Within r2SCAN, Ru3P2 in P-3m1 is found to have an abs. cross section per particle volume (small sphere in water, 400–700 nm) of 11 μm²/μm³ and an abs. cross section per particle volume (small sphere in water, 700–1350 nm) of 8.5 μm²/μm³. Within r2SCAN, HfZr3Ir2 in Pmc2_1 is found to have an abs. cross section per particle volume (small sphere in water, 400–700 nm) of 13 μm²/μm³ and an abs. cross section per particle volume (small sphere in water, 700–1350 nm) of 4.9 μm²/μm³. SrAu2InAl in I-4m2 was studied in r2SCAN, where its abs. cross section per particle volume (small sphere in water, 400–700 nm) equals 24 μm²/μm³ and its abs. cross section per particle volume (small sphere in water, 700–1350 nm) equals 5.5 μm²/μm³. Zr2O in P4_2/mnm was studied in r2SCAN, where its abs. cross section per particle volume (small sphere in water, 400–700 nm) equals 13 μm²/μm³ and its abs. cross section per particle volume (small sphere in water, 700–1350 nm) equals 6.7 μm²/μm³. Within r2SCAN, Mg2Au6Sn in C2/m is found to have an abs. cross section per particle volume (small sphere in water, 400–700 nm) of 16 μm²/μm³ and an abs. cross section per particle volume (small sphere in water, 700–1350 nm) of 3.1 μm²/μm³. SrRhIrAs2 in I-4m2 was studied in r2SCAN, where its abs. cross section per particle volume (small sphere in water, 400–700 nm) equals 18 μm²/μm³ and its abs. cross section per particle volume (small sphere in water, 700–1350 nm) equals 9.2 μm²/μm³. Within r2SCAN, LuNiGa4 in Cmcm is found to have an abs. cross section per particle volume (small sphere in water, 400–700 nm) of 11 μm²/μm³ and an abs. cross section per particle volume (small sphere in water, 700–1350 nm) of 3.9 μm²/μm³. Y2Ga8Al in P4/mmm was studied in r2SCAN, where its abs. cross section per particle volume (small sphere in water, 400–700 nm) equals 9.8 μm²/μm³ and its abs. cross section per particle volume (small sphere in water, 700–1350 nm) equals 2.6 μm²/μm³. Within r2SCAN, CaLaPdGe2 in C2/m is found to have an abs. cross section per particle volume (small sphere in water, 400–700 nm) of 16 μm²/μm³ and an abs. cross section per particle volume (small sphere in water, 700–1350 nm) of 6.0 μm²/μm³. plutonium disilicide in P6/mmm was studied in r2SCAN, where its abs. cross section per particle volume (small sphere in water, 400–700 nm) equals 13 μm²/μm³ and its abs. cross section per particle volume (small sphere in water, 700–1350 nm) equals 3.5 μm²/μm³. Within r2SCAN, Ce3Ni6Si2 in Im-3m is found to have an abs. cross section per particle volume (small sphere in water, 400–700 nm) of 13 μm²/μm³ and an abs. cross section per particle volume (small sphere in water, 700–1350 nm) of 3.7 μm²/μm³. RhPtAl in I4mm was studied in r2SCAN, where its abs. cross section per particle volume (small sphere in water, 400–700 nm) equals 19 μm²/μm³ and its abs. cross section per particle volume (small sphere in water, 700–1350 nm) equals 5.1 μm²/μm³. Within r2SCAN, Ca2Rh3GaSi4 in P-4m2 is found to have an abs. cross section per particle volume (small sphere in water, 400–700 nm) of 25 μm²/μm³ and an abs. cross section per particle volume (small sphere in water, 700–1350 nm) of 4.5 μm²/μm³. Sc4MgPtCu2 in R-3m was studied in r2SCAN, where its abs. cross section per particle volume (small sphere in water, 400–700 nm) equals 24 μm²/μm³ and its abs. cross section per particle volume (small sphere in water, 700–1350 nm) equals 7.2 μm²/μm³. Within r2SCAN, La2YPd9 in P4/mmm is found to have an abs. cross section per particle volume (small sphere in water, 400–700 nm) of 8.7 μm²/μm³ and an abs. cross section per particle volume (small sphere in water, 700–1350 nm) of 6.5 μm²/μm³. Bi10Te3 in R-3m was studied in r2SCAN+rVV10, where its abs. cross section per particle volume (small sphere in water, 400–700 nm) equals 7.1 μm²/μm³ and its abs. cross section per particle volume (small sphere in water, 700–1350 nm) equals 2.4 μm²/μm³. Y4Ag3Sn in I4/mmm was studied in r2SCAN, where its abs. cross section per particle volume (small sphere in water, 400–700 nm) equals 21 μm²/μm³ and its abs. cross section per particle volume (small sphere in water, 700–1350 nm) equals 7.4 μm²/μm³. Within r2SCAN, Ba3InGaSi2 in Imm2 is found to have an abs. cross section per particle volume (small sphere in water, 400–700 nm) of 12 μm²/μm³ and an abs. cross section per particle volume (small sphere in water, 700–1350 nm) of 4.8 μm²/μm³. Cu2GeTe2Se in Imm2 was studied in r2SCAN+rVV10, where its abs. cross section per particle volume (small sphere in water, 400–700 nm) equals 11 μm²/μm³ and its abs. cross section per particle volume (small sphere in water, 700–1350 nm) equals 8.0 μm²/μm³. CuAgAuAl in F-43m was studied in r2SCAN, where its abs. cross section per particle volume (small sphere in water, 400–700 nm) equals 28 μm²/μm³ and its abs. cross section per particle volume (small sphere in water, 700–1350 nm) equals 0.68 μm²/μm³. LuZnSn2 in P4/nmm was studied in r2SCAN, where its abs. cross section per particle volume (small sphere in water, 400–700 nm) equals 10 μm²/μm³ and its abs. cross section per particle volume (small sphere in water, 700–1350 nm) equals 5.8 μm²/μm³. La2Ir3PdGa4 in P-4m2 was studied in r2SCAN, where its abs. cross section per particle volume (small sphere in water, 400–700 nm) equals 16 μm²/μm³ and its abs. cross section per particle volume (small sphere in water, 700–1350 nm) equals 5.8 μm²/μm³. Ba2Zn3Ge5 in Ibam was studied in r2SCAN, where its abs. cross section per particle volume (small sphere in water, 400–700 nm) equals 13 μm²/μm³ and its abs. cross section per particle volume (small sphere in water, 700–1350 nm) equals 4.4 μm²/μm³. Within r2SCAN, SrAg2GaS4 in I-42m is found to have an abs. cross section per particle volume (small sphere in water, 400–700 nm) of 5.6 μm²/μm³ and an abs. cross section per particle volume (small sphere in water, 700–1350 nm) of 9.1 μm²/μm³.